CoNi₂Pd in P4/mmm, Zn_Co, 1 out of 8 by DFT-r2SCAN → lattice constant a 2.592 Å, lattice constant c 7.047 Å, mean distance from the doped site to its 12 nearest neighbours 2.523 Å, change in volume per atom 0.631 %
Ca2CdI6 in C2/m by HSE06+D3 → volume 40.6 Å³ per atom